First-principles data

| Compound | Case | Method | Result |
|---|---|---|---|
| aqueous [B(C2H3O2)(OH)3]⁻ | tetrahedral, singlet, ligand bound by 1 carboxyl O; ligand, in any protonation state: acetate | B3LYP-D4/C-PCM with 12 explicit outer waters | average B–O(carboxyl) bond length 1.561 angstrom; ⟨r(B–O$_{OH}$)⟩ 1.456 angstrom; no. of H-bonds donated to outer H₂O 3; number of solute–outer water hydrogen bonds with the solute as acceptor 6 |
| [B(C$_2$O$_4$)(OH)$_2$]⁻ anion in water | tetrahedral, singlet, ligand bound by 2 carboxyl O; ligand, in any protonation state: oxalate | B3LYP-D4/C-PCM with 12 explicit outer waters | average B–O(carboxyl) bond length 1.542 angstrom; ⟨r(B–O$_{OH}$)⟩ 1.423 angstrom; no. of H-bonds donated to outer H₂O 2; number of solute–outer water hydrogen bonds with the solute as acceptor 5 |
| neutral complex [B(C$_3$H$_3$O$_4$)(OH)$_2$(H$_2$O)] in water | tetrahedral, singlet, ligand bound by 1 carboxyl O, protonated at carboxyl O; ligand, in any protonation state: malonate | B3LYP-D4/C-PCM with 12 explicit outer waters | average B–O(carboxyl) bond length 1.514 angstrom; ⟨r(B–O$_{OH}$)⟩ 1.434 angstrom; mean B–O(aqua) distance 1.535 angstrom; no. of H-bonds donated to outer H₂O 3; number of solute–outer water hydrogen bonds with the solute as acceptor 5 |